Simulation summary

| Formula | System | Functional | Result |
|---|---|---|---|
| gas-phase reaction Cu(hfac)(C2H4) → Cu(hfac) + C2H4 | hfac: hexafluoroacetylacetonato | PBE0-D3(BJ) | reactant Cu-C distance to the leaving group 1.973 angstrom; Σ(Wiberg-Mayer bond orders) to the leaving ligand 0.81; net Bader charge on the leaving group in the reactant -0.02 e; electronic dissociation energy to unrelaxed fragments 205 kJ mol⁻¹ |
| the gas-phase reaction CuCp(CO) → CuCp + CO | - | PBE0-D3(BJ) | reactant Cu-C distance to the leaving group 1.753 angstrom; Σ(Wiberg-Mayer bond orders) to the leaving ligand 0.79; k<sub>rel</sub> (relaxed force constant) of the bond undergoing dissociation 306 N/m; net Bader charge on the leaving group in the reactant -0.13 e; electronic dissociation energy to unrelaxed fragments 215 kJ mol⁻¹ |
| gas-phase reaction Cu(nacnac)(CNMe) → Cu(nacnac) + CNMe | CNMe: methyl isocyanide, nacnac: N,N'-dimethyl-2,4-pentanediiminato | PBE0-D3(BJ) | reactant Cu-C distance to the leaving group 1.796 angstrom; Σ(Wiberg-Mayer bond orders) to the leaving ligand 0.65; k<sub>rel</sub> (relaxed force constant) of the bond undergoing dissociation 243 N/m; net Bader charge on the leaving group in the reactant -0.05 e; electronic dissociation energy to unrelaxed fragments 189 kJ mol⁻¹ |